Formula & Case & Method & Remark & Result \\
\hline
aqueous oxidation of the Si-Ge bond of SiH-Ge at a corner of a ten-atom cage cut from silicon and capped with H, as on a (111) face, with Si elsewhere (a cluster model of SiGe) by peracetic acid & 3 further explicit waters, etchant at 1 mol/L, one-step oxidation & r2SCAN-D4/SMD//B3LYP-D4 & this method missed its lab check; the change with temperature is unreliable; ωB97M-V's barriers for Ge and SiGe are far above those from measured etch rates & lg(k/s⁻¹) per bond from Eyring theory at 80 °C and c(etchant) = 1 mol/L -0.5 \\
the aqueous cleavage of the Si-Si bond of SiH(SiH3)2-SiH3 (a cluster model of silicon) by water & 2 further explicit waters, in pure water, direct path with no adduct & LC-ωPBE-D3(BJ)/SMD//B3LYP-D4 & this method missed its lab check; the change with temperature is unreliable & log10 of the Eyring rate constant per bond (s⁻¹) in pure water at 80 °C -13.0; log10 of the Eyring rate constant per bond (s⁻¹) in pure water at 160 °C -9.7 \\
H$_3$PO$_4$-promoted aqueous-phase hydrolysis of the Si-O linkage in the Si(OSiH$_3$)(OH)$_2$-OH cluster representing SiO$_2$ & 3 further explicit waters, etchant at 1 mol/L, associative path & ωB97M-V/C-PCM//B3LYP-D4 & this method missed its lab check; the change with temperature is unreliable & lg(k/s⁻¹) per bond from Eyring theory at 80 °C and c(etchant) = 1 mol/L -2.1; lg(k/s⁻¹) per bond from Eyring theory at 160 °C and c(etchant) = 1 mol/L -1.4 \\
aqueous cleavage of the Si-C bond of Si(OH)$_3$-CF$_3$ (a cluster model of a low-k film, as made or after a plasma) by HF$_2$⁻ & 3 further explicit waters, etchant at 1 mol/L, associative path & r2SCAN-D4/SMD//B3LYP-D4 & this method missed its lab check; the change with temperature is unreliable & lg(k/s⁻¹) per bond from Eyring theory at 80 °C and c(etchant) = 1 mol/L 3.1 \\
aqueous cleavage of the Si-C bond of Si(OH)2-CH2 in the ring Si(OH)2CH2(SiH2CH2) (a cluster model of SiC or SiCO) by HF2⁻ & 3 further explicit waters, etchant at 1 mol/L, associative path & LC-ωPBE-D3(BJ)/SMD//B3LYP-D4 & this method missed its lab check; the change with temperature is unreliable & lg(k/s⁻¹) per bond from Eyring theory at 80 °C and c(etchant) = 1 mol/L -2.1 \\
aqueous-phase Si–O bond scission by H$_3$PO$_4$ + H$_3$O⁺ in the SiO$_2$ model cluster Si(OH)$_3$-OSiH$_3$ & 3 further explicit waters, etchant at 1 mol/L, its parts already together, associative path & LC-ωPBE-D3(BJ)/SMD//B3LYP-D4 & this method missed its lab check; the change with temperature is unreliable; a lower path may exist & log10(k$_{Eyring}$/s⁻¹) per bond at 80 °C with 1 mol/L pre-associated etchant 0.2; log10(k$_{Eyring}$/s⁻¹) per bond at 160 °C with 1 mol/L pre-associated etchant 0.5 \\
the aqueous cleavage of the Sn-O bond of Sn(OH)3-OSn(OH)3 (a cluster model of SnO2) by HF2⁻ with NH4⁺ & 3 further explicit waters, etchant at 1 mol/L, its parts already together, a path on which the metal first binds the new group & ωB97M-V/SMD//B3LYP-D4 & this method missed its lab check; the metal has fewer neighbors than in many solids, so may react far more easily than its film; the metal may hold too few waters; ωB97M-V's barriers on metals are below measured ones; forms with a further bridge, which can be much lower, were left out & log10(k$_{Eyring}$/s⁻¹) per bond at 25 °C with 1 mol/L pre-associated etchant 4.1 \\
the aqueous cleavage of the Si-Br bond of Si(SiH3)3-Br (a cluster model of silicon after a halogen's etch) by acid hydrolysis with H3O⁺ & 3 further explicit waters, etchant at 1 mol/L, associative path & LC-ωPBE-D3(BJ)/SMD//B3LYP-D4 & this method missed its lab check; the change with temperature is unreliable; rough, as its top isn't a saddle; probably too high, as the hydronium must stay beside the bond & lg(k/s⁻¹) per bond from Eyring theory at 80 °C and c(etchant) = 1 mol/L -1.8; lg(k/s⁻¹) per bond from Eyring theory at 160 °C and c(etchant) = 1 mol/L -1.0 \\
the aqueous cleavage of the Ta-O bond of TaO(OH)2-OTaO(OH)2 (a cluster model of Ta2O5) by OH⁻ & no further explicit waters, etchant at 1 mol/L, hydrolysis & LC-ωPBE-D3(BJ)/SMD//B3LYP-D4 & this method missed its lab check; the change with temperature is unreliable; rough, as its top isn't a saddle; the metal has fewer neighbors than in many solids, so may react far more easily than its film; the metal may hold too few waters; with so few waters the barrier may be far off; ωB97M-V's barriers on metals are below measured ones; forms with a further bridge, which can be much lower, were left out & lg(k/s⁻¹) per bond from Eyring theory at 80 °C and c(etchant) = 1 mol/L 2.0 \\
etch reaction of Ge(GeH$_3$)$_3$-GeH$_3$ with N(CH$_3$)$_4$⁺/OH⁻ (germanium cluster model, Ge-Ge bond breaking, aqueous) & 3 further explicit waters, etchant at 1 mol/L, its parts already together, direct path with no adduct & LC-ωPBE-D3(BJ)/SMD//B3LYP-D4 & this method missed its lab check; the change with temperature is unreliable; ωB97M-V's barriers for Ge and SiGe are far above those from measured etch rates & log10(k$_{Eyring}$/s⁻¹) per bond at 80 °C with 1 mol/L pre-associated etchant -6.2 \\
attack of OH⁻ on SiF$_3$-CH$_2$CH$_2$SiH$_3$ (a cluster representing SiC or SiCO) with Si–C cleavage in water & 3 further explicit waters, etchant at 1 mol/L, associative path & LC-ωPBE-D3(BJ)/SMD//B3LYP-D4 & this method missed its lab check; the change with temperature is unreliable & lg(k/s⁻¹) per bond from Eyring theory at 80 °C and c(etchant) = 1 mol/L -8.6 \\
aqueous cleavage of the Si-O bond of Si(CH3)2(OH)-OH (a cluster model of a low-k organosilicate) by OH⁻ & 3 further explicit waters, etchant at 1 mol/L, associative path & LC-ωPBE-D3(BJ)/SMD//B3LYP-D4 & this method missed its lab check; the change with temperature is unreliable & lg(k/s⁻¹) per bond from Eyring theory at 80 °C and c(etchant) = 1 mol/L 0.8 \\
the aqueous cleavage of the Si-Ge bond of Si(GeH3)(OH)2-GeH3 (a cluster model of SiGe) by water & 1 further explicit water, in pure water, direct path with no adduct & PBE0-D3(BJ)/SMD//B3LYP-D4 & this method missed its lab check; the change with temperature is unreliable; ωB97M-V's barriers for Ge and SiGe are far above those from measured etch rates & log10 of the Eyring rate constant per bond (s⁻¹) in pure water at 80 °C -1.5; log10 of the Eyring rate constant per bond (s⁻¹) in pure water at 160 °C -0.1 \\
reaction in water of the H$_2$PO$_4$⁻ anion with the silicon nitride model compound Si(OH)F$_2$-NHSiH$_3$ to break the Si–N bond & 3 further explicit waters, etchant at 1 mol/L, associative path & LC-ωPBE-D3(BJ)/SMD//B3LYP-D4 & this method missed its lab check; the change with temperature is unreliable; ωB97M-V's Si-N barriers are far below those from measured etch rates & lg(k/s⁻¹) per bond from Eyring theory at 80 °C and c(etchant) = 1 mol/L 8.8; lg(k/s⁻¹) per bond from Eyring theory at 160 °C and c(etchant) = 1 mol/L 7.5 \\
HF-mediated Al–N bond scission in the AlN model cluster Al(NH$_2$)$_2$(NH$_3$)-NHAl(NH$_2$)$_2$(NH$_3$) in water & 3 further explicit waters, etchant at 1 mol/L, a path on which the metal first binds the new group & r2SCAN-D4/SMD//B3LYP-D4 & this method missed its lab check; the change with temperature is unreliable; the metal has fewer neighbors than in many solids, so may react far more easily than its film; the metal may hold too few waters; ωB97M-V's barriers on metals are below measured ones; forms with a further bridge, which can be much lower, were left out & lg(k/s⁻¹) per bond from Eyring theory at 80 °C and c(etchant) = 1 mol/L 5.9 \\
the aqueous cleavage of the Si-N bond of SiF3-N(SiH3)2 (a cluster model of silicon nitride) by water & 2 further explicit waters, in pure water, associative path & DLPNO-CCSD(T)/CBS//B3LYP-D4 plus ωB97M-V/SMD solvation & this method missed its lab check; the change with temperature is unreliable; ωB97M-V's Si-N barriers are far below those from measured etch rates & log10 of the Eyring rate constant per bond (s⁻¹) in pure water at 80 °C 3.0; log10 of the Eyring rate constant per bond (s⁻¹) in pure water at 160 °C 3.0 \\